Computed values

According to TASK on r2SCAN geometries, diamond-cubic Si (Fd-3m) with 3.12% of its atoms replaced by Al (1.5×10²¹ cm⁻³) (periodic array of neutral dopants, at the undoped r2SCAN lattice, no spin-orbit coupling) (remark: not checked against measurements) has a theoretical forbidden energy gap of the dopant-free host of 1.024 eV.

According to LAK on r2SCAN+rVV10 geometries, As-doped 2H-WSe2 (P63/mmc) with 1% of Se sites substituted (3.2×10²⁰ cm⁻³) (bulk layered crystal, periodic array of neutral dopants, at the undoped r2SCAN+rVV10 lattice, no spin-orbit coupling) (remark: not checked against measurements) has a theoretical forbidden energy gap of the dopant-free host of 1.201 eV.

According to LAK on r2SCAN geometries, carbon-doped InP (F-43m) with a dopant concentration of 7.3×10²⁰ atoms/cm³ (3.7% of the phosphorus replaced) (periodic array of neutral dopants, at the undoped r2SCAN+rVV10 lattice, no spin-orbit coupling) (remark: not checked against measurements) has a theoretical forbidden energy gap of the dopant-free host of 1.606 eV.

At the r²SCAN level, Sn-doped InGaZnO4 (R3m, 25% of Ga sites substituted, 3.1×10²¹ cm⁻³) (crystal with Ga and Zn in separate layers, periodic array of neutral dopants, at the undoped r2SCAN lattice, no spin-orbit coupling) (remark: not checked against measurements) shows a theoretical forbidden energy gap of the dopant-free host of 1.748 eV.